Formula  Case  Functional  Remark  Lattice thermal conductivity reduction at room temperature [%]  Thermal resistivity increment ΔW (300 K) [m K/kW]
3C-CSi  point defect Nb<sub>Si</sub>, charge +1, no free-carrier scattering, 1e20 defects/cm³  PBEsol (partly with r2SCAN force constants) + T-matrix and Boltzmann transport  the same calculation in r2SCAN missed its lab check on dopants that give free carriers; the defect's scattering is probably a little low; may not be converged in the phonon mesh; from a small supercell, whose images affect the defect strongly  60  3.1